Computed values

- bare Co(0001), reaction [C2H3O2]* + CoCp2 → C5H5* + [C2H3O2]Co(C5H5)* (CoCp2 = bis(cyclopentadienyl)cobalt) at a full inhibitor layer of acetic acid (bound by AcOH → C2H3O2* + ½ H2; 6.8 per nm²), less one molecule per cell,, 1.47 nm² cell: r²SCAN+rVV10 (remark: an unconfirmed saddle) reacting Co-O distance at the transition state 2.93 Å, reacting Co-C distance at the transition state (shortest of 6) 2.03 Å, reacting Co-C distance at the transition state (longest of 6) 3.15 Å
- dried amorphous SiO2, with strained, exposed Si and 1.4 free OH per nm², bis(cyclopentadienyl)ruthenium adsorbed, 1.45 nm² cell: HSE06-D3(BJ)//r²SCAN+rVV10 (remark: not checked against measurements; one patch of a glass that a learned potential made; the slab has a lower form) molecular adsorption energy (negative if bound) -0.89 eV